Computed values

[DFT-PBEsol] ordered Cs0.5Rb0.5LiTe in P4mm, no. 99: lowest optical phonon at the zone centre (negative if imaginary) = 52.94 cm⁻¹, mean electronic relative permittivity = 4.734, long-wavelength refractive index (mean over directions) = 2.176, birefringence (extraordinary less ordinary index) = -0.103
[DFT-PBEsol] In2TiO5 (indium titanate) in Cmcm, no. 63: lowest optical phonon at the zone centre (negative if imaginary) = 88.22 cm⁻¹, mean electronic relative permittivity = 4.928, mean lattice thermal conductivity at 300 K = 4.750 W/(m K), mean lattice thermal conductivity at 300 K with a single isotope of each element = 4.753 W/(m K), long-wavelength refractive index (mean over directions) = 2.220
[MACE-MPA-0 (machine-learned potential)] BaY2O4 (barium yttrium oxide) in Fd-3m, no. 227: formation energy = -3.39 eV/atom
[rVV10] Sn4F4I3Br in Cm, no. 8: volume = 26.0 Å³/atom
[DFT-HSE06] NiCuSn4 in P4/mmm, no. 123: density of states within about 0.4 eV of the Fermi level = 0.340 states/eV per atom
[optB88-vdW] NiAg2Zn3 in P4/mmm, no. 123: formation energy = -0.10 eV/atom
[DFT-PBEsol] hexagonal tungsten carbide, shear strain of +6.75% between the [0001] and [11-20] directions: lowest optical phonon at the zone centre (negative if imaginary) = 507.4 cm⁻¹
[MACE-MPA-0+D3(BJ) (machine-learned potential)] KPtO6I in P312, no. 149: formation energy = -0.97 eV/atom
[DFT-r2SCAN] rutile TiO2 in P42/mnm (remark: doubtful: two programs disagree under PBEsol): static dielectric constant = 488.5; vs experiment: static permittivity = 173 (rutile, single crystal, along the principal crystal axis)
[PBE0] ordered GaAs0.8Sb0.2 in R3m, no. 160: theoretical smallest direct gap = 1.051 eV
[DFT-PBEsol] NiAuPb2 in P-3m1, no. 164, (10-10) in-plane biaxial strain of -2.4%: volume = 21.0 Å³/atom
[MACE-MPA-0 (machine-learned potential)] ordered SrSnAs0.75P0.25 in Cm, no. 8: formation energy = -0.60 eV/atom